With DFT-PBEsol, we obtain for tetragonal Ba2MoWO8 (I-4) a transverse acoustic velocity vT in polycrystalline form of 2.089 km/s and a Debye temperature ΘD from the average sound velocity of 274.4 K.
With DFT-PBEsol, we obtain for hexagonal NiAg3 (P-6m2) an orientation-averaged ρλ product of 9.059 10⁻¹⁶ Ω m², a ρ0λ within the basal plane of 7.785 10⁻¹⁶ Ω m², a ρ0 × λ (∥ c) of 13.46 10⁻¹⁶ Ω m², a ν (Hill average) of 0.351, a longitudinal wave speed cL in a polycrystal of 4.326 km/s and a transverse acoustic velocity vT in polycrystalline form of 2.070 km/s.
With WC, we obtain for trigonal ZrTi2C3 (P-3m1) a density of electronic states g(E) within roughly 0.2 eV on either side of the Fermi level of 0.152 states/eV per atom.
With DFT-PBEsol, we obtain for tetragonal CaZnSbF (P4/nmm) (remark: without LO-TO splitting) a highest phonon wavenumber at q = 0 (without LO–TO splitting) of 267 1/cm.